{"compound": "bare W(110)", "system": "reaction Mo(MeCp)(CO)2(NO) → O* + C8H7MoNO2* (Mo(MeCp)(CO)2(NO) = dicarbonyl(methylcyclopentadienyl)(nitrosyl)molybdenum) at a full inhibitor layer of butanethiol (bound by BuSH → C4H9S* + ½ H2; 6.1 per nm²), less one molecule per cell,, 1.48 nm² cell, gas at 10 Pa", "method": "transition-state theory on r2SCAN+rVV10", "remark": "not checked against measurements; from a constrained structure, not a true saddle; the inhibitors move aside, over an unknown barrier; the reference layer relaxed to a lower form; the top may be a constrained point on the way into the layer; with estimated vibrations", "log10 of the prefactor of the reaction from the adsorbed state in s⁻¹ (250 °C)": 12.1, "log10 of the rate constant of the reaction from the adsorbed state in s⁻¹ (250 °C)": -4.5}